B1 VC
functional: PBE
density of states within about 0.4 eV of the Fermi level: 0.542 states/eV per atom

tetragonal Al$_2$NiPt (space group I4/mmm)
functional: SevenNet-0 (machine-learned potential)
lowest optical phonon at the zone centre (negative if imaginary): 55.34 cm⁻¹

oP10-FeB$_4$, (0 1 0) facet, 5.3 Å film
functional: PBE
remark: doubtful: it includes the strain energy of another functional's geometry
surface energy: 3.66 J/m2

cotunnite-type BaI$_2$, (0 0 1) facet, 5.4 Å film
functional: rSCAN
calculated smallest direct gap: 4.709 eV